Computed values

## AgPdRhF6 in P42nm
r²SCAN results
calculated density: 5.63 g/cm³

## Sr$_{8}$P$_{5}$F in I$\bar{4}$
r2SCAN+rVV10 results
calculated density: 3.78 g/cm³